Computed values

[PBE] alpha-quartz BeF2 [P3121]: formation energy = -3.26 eV per atom [experiment: formation enthalpy -1026.8 kJ/mol (quartz type, 298 K)]
[rev-vdW-DF2] Ga5In3Se6S2 [P3m1], +2% biaxial strain in the (0001) plane: energy relative to the unstrained cell = 5.670 meV/atom, mean in-plane stress, positive in tension = 1.766 GPa
[PBE] ScYSi2O7 [C2/c], C2 order with 33% unlike pairs: mean electron effective mass = 2.92 electron masses
[PBEsol] MoWSeTe3, 2D slab (remark: doubtful): ionization potential = 5.06 eV
[r2SCAN] β-Co, started as Fmmm: net magnetic moment = 1.81 μB per atom [experiment: saturation moment per atom 1.7 μB (fcc, bulk phase value)]
[SevenNet-0+D3(BJ) (machine-learned potential)] AlInO3 [R3m] (remark: without LO-TO splitting): highest zone-center phonon frequency = 662 cm⁻¹
[PBE+D4] Sb2Te3, sheet: formation energy = -0.03 eV per atom
[SevenNet-0+D3(BJ) (machine-learned potential)] TiSiO4 [F-43m]: volume = 20.7 Å³ per atom